Calculated properties

At the PET-OMat-S+D3(BJ) (machine-learned potential) level, carbon disulphide in Cmce, #64 ((010) in-plane biaxial strain of +3%) shows a mean atomic volume of 26.4 Å^3/atom.
According to HSE06+D3(BJ), hafnium titanium vanadium telluride (HfTiVTe₆) in P3m1, #156 has a calculated E_gap of 0.00 eV.